According to HSE06 on r²SCAN geometries, an In atom (bonded to 6 O; 3.84 Å from the defect) at an O vacancy holding one H (charge +1; as H on metal; the missing O was bonded to 1 In and 3 Ga; nearest metals Ga at 2.0 Å, Ga at 2.3 Å, Ga at 2.4 Å, In at 2.5 Å and Ga at 3.7 Å) in amorphous InGaZnO4 (remark: such values missed their lab check, which had only other elements; a learned potential made the glass) has a ¹¹⁵In NMR quadrupolar coupling parameter C_Q of -197 MHz.